Compound, System, Theory, Remark, Mean ΔE_rxn per molecule [eV]
clean (100) surface of TiN, "full inhibitor layer of tris(dimethylamino)(methyl)silane (bound by SiMe(NMe2)3 → SiC7H20N3* + ½ H2), 1.1 molecules per nm² in a 1.78 nm² surface cell", rev-vdW-DF2//r²SCAN+rVV10, r2SCAN+rVV10 missed its lab check on layers' densities and losses; its electronic state is in doubt; this layer may not form, -0.61
"hydroxylated monoclinic HfO2(-111), with 2.3 terminal OH and 2.3 bridging OH per nm²", "full inhibitor layer of aniline (bound by aniline + OH* → C6H6N* + H2O), 1.31 nm² cell, 4.6 molecules per nm²", rev-vdW-DF2//r²SCAN+rVV10, r2SCAN+rVV10 missed its lab check on layers' densities and losses; the full layer is unfavourable at 200 °C and 100 Pa, 0.32
bare Ru(10-10), "full inhibitor layer of aniline (bound by aniline → C6H6N* + ½ H2), 0.92 nm² cell, 3.3 molecules per nm²", RPBE//r²SCAN+rVV10, r2SCAN+rVV10 missed its lab check on layers' densities and losses; its electronic state is in doubt; this form may be reached only by further steps, 0.01
pristine W(110), "full inhibitor layer of 1,2-ethanedithiol (bound by ethanedithiol → C2H5S2* + ½ H2), 3.4 molecules per nm² in a 1.48 nm² surface cell", RPBE//r²SCAN+rVV10, r2SCAN+rVV10 missed its lab check on layers' densities and losses; a denser layer of further products may form, -1.64